Na4Al2Sc2Te5Se3 (Cm) by r2SCAN meta-GGA → directionally averaged hole effective mass (harmonic mean) 0.380 m₀, energy of mixing ΔE_mix (reference states: Na2AlScTe4 and Na2AlScSe4, both in space group P2/m) 22.80 meV per atom
Si8CGe7 (Pm), point defect Ga_Si (site 3 of 8), 1 out of 16 by r2SCAN meta-GGA → DOS near EF (about ±0.4 eV) 0.129 states/eV per atom
SC16 GaAs by r2SCAN meta-GGA → length of lattice vector a 6.964 angstrom
silver zinc tin sulfide (Ag2ZnSnS4) (I-42m), point defect Br_S, 1 out of 16 by DFT-LDA → computed HOMO-LUMO gap 0.000 eV
Ca-Mg-La-Pt compound CaMg3La2Pt4 (C222) by r2SCAN meta-GGA → volume per atom 22.2 Å^3/atom
ordered W0.5Mo0.5(100) surface (P4/nmm), 6.7-Å-thick slab by DFT-LDA → computed VBM–CBM gap 0.00 eV
calcium lead iodide (Ca2PbI6) (P-31m), neutral point defect V_Ca, 27 atoms per supercell by HSE06+SOC → computed maximum bandgap in the neighbourhood of the Fermi energy 3.416 eV, largest local spin magnetic moment μ_spin 0.000 Bohr magnetons
calcium scandium nickel oxide (CaSc4NiO8) (R3m), point defect Cl_O (next to 1 Ni and 3 Sc), 1 out of 16 by HSE06 hybrid DFT → computed maximum bandgap in the neighbourhood of the Fermi energy 2.673 eV, computed HOMO-LUMO gap 2.673 eV, total magnetization of the cell 3 Bohr magnetons, largest local spin magnetic moment μ_spin 1.737 Bohr magnetons
yttrium antimonide (Y3Sb) (P1), neutral point defect H_i, 32 atoms per supercell by DFT-LDA → DOS near EF (about ±0.4 eV) 1.299 states/eV per atom
zirconium tantalum tungsten carbide (Zr2Ta2WC5) (C2/m), point defect B_C (next to 3 Ta and 3 Zr), 1 out of 15 by DFT (PBEsol) → DOS near EF (about ±0.4 eV) 0.276 states/eV per atom
Nb-Mn compound Nb7Mn6 (R-3m), (10-11) surface plane, 8.4-Å-thick slab by DFT (PBEsol) → E_vac − EF 4.16 eV
silver copper tin selenide (Ag2CuSnSe4) (I-42m) by r2SCAN meta-GGA → DOS near EF (about ±0.2 eV) 0.552 states/eV per atom
Hf-Rh-Ni compound HfRhNi2 (P4/mmm), point defect Co_Rh, 1 out of 8 by N12 (remark: doubtful: it includes the strain energy of another functional's geometry) → energy of substitution 0.77 eV
Ti4C2SbP (P-6m2), neutral Sb-on-P antisite, 32-atom cell by r2SCAN meta-GGA → mean outward displacement of first-shell atoms from the defect site 0.138 angstrom, largest displacement magnitude among host-lattice atoms 0.143 angstrom
Ag2TeCl6 (R-3), freestanding sheet, 2 monolayers by DFT-LDA → IP 7.03 eV
cadmium bromide (CdBr2) (R-3m), freestanding sheet, 2 monolayers by HSE06+D3 → computed VBM–CBM gap 4.32 eV